DFT results

LaLuFe2O6 [R32]
functional: r2SCAN
remark: doubtful: the cell and its end members may not have kept one structure
energy relative to the composition-weighted average of LaFeO3 and LuFeO3 in their R-3c forms: 14.44 meV per atom